Simulation summary

GaAs (No. 216), Sn_Ga at the As core of the vacancy-type Frank partial, Burgers vector 1/3⟨111⟩, line along ⟨110⟩, fault plane (111), lowest core structure found, one defect per 16.0 Å of line by dielectric-dependent r²SCAN hybrid on r²SCAN geometries (remark: the same calculation in r2SCAN missed its lab check in Si; includes the potential of a charged line, which depends on the cell) => E$_{b}$ to the dislocation (q = +1, E$_{b}$ > 0 attractive) 0.41 eV
SiC (P63mc), Ta on Si's site at the Si core of the Frank partial of vacancy type, 4H polytype, Burgers vector 1/4[0001], line along ⟨11-20⟩, fault plane (0001), lowest core structure found, one defect per 12.3 Å of line by r²SCAN (remark: this method missed its lab check in Si) => binding energy to the dislocation (positive = attractive) at a Fermi level 0.57 eV above the VBM 1.26 eV, binding energy to the dislocation (positive = attractive) at a Fermi level 1.74 eV above the VBM 1.60 eV
Si (No. 227), undissociated screw dislocation with interstitial Na at its core,, Burgers vector 1/2⟨110⟩, line along ⟨110⟩, core structure: glide set, reconstructed with a double period, one defect per 15.4 Å of line by HSE06 on r²SCAN geometries (remark: the same calculation in r2SCAN missed its lab check; the clean core has a lower form, which was corrected for) => E$_{b}$ to the dislocation (q = +1, E$_{b}$ > 0 attractive) 1.36 eV
InP (No. 216), germanium on the indium site at the undissociated screw dislocation, Burgers vector 1/2⟨110⟩, line along ⟨110⟩, core structure: glide set, reconstructed with a double period, one defect per 16.7 Å of line by HSE06 on r²SCAN geometries (remark: the same calculation in r2SCAN missed its lab check in Si) => binding energy to the dislocation (positive = attractive) at a Fermi level 0.55 eV above the VBM 0.31 eV, binding energy to the dislocation (positive = attractive) at a Fermi level 1.25 eV above the VBM 0.56 eV
GaP (No. 216), Li in an interstitial site at the Ga core of the perfect 60° dislocation, Burgers vector 1/2⟨110⟩, line along ⟨110⟩, glide plane (111), core structure: glide set, with a 5/7 ring and a single period, one defect per 15.4 Å of line by r²SCAN (remark: this method missed its lab check in Si; the core shifts or is rebuilt, so it depends on the defects' spacing; includes the potential of a charged line, which depends on the cell) => binding energy to the dislocation (positive = attractive) at a Fermi level 0.22 eV above the VBM 0.03 eV, binding energy to the dislocation (positive = attractive) at a Fermi level 1.11 eV above the VBM 0.72 eV
AlAs (No. 216), substitutional Zn on the Al site at the As-core 90° Shockley partial, Burgers vector 1/6⟨112⟩, line along ⟨110⟩, glide plane (111), core structure: glide set, with the double-period reconstruction, one defect per 16.1 Å of line by r²SCAN (remark: this method missed its lab check in Si; includes the potential of a charged line, which depends on the cell) => binding energy to the dislocation (positive = attractive) at a Fermi level 0.78 eV above the VBM 0.66 eV, binding energy to the dislocation (positive = attractive) at a Fermi level 1.18 eV above the VBM 0.66 eV
GaN (No. 186), Ga-site Cd at a full basal ⟨a⟩ screw dislocation, Burgers vector 1/3⟨11-20⟩, line along ⟨11-20⟩, core structure: shuffle set, in the middle of a six-membered ring, one defect per 12.7 Å of line by r²SCAN (remark: this method missed its lab check in Si) => binding energy to the dislocation (positive = attractive) at a Fermi level 0.16 eV above the VBM 1.55 eV, binding energy to the dislocation (positive = attractive) at a Fermi level 2.15 eV above the VBM 1.14 eV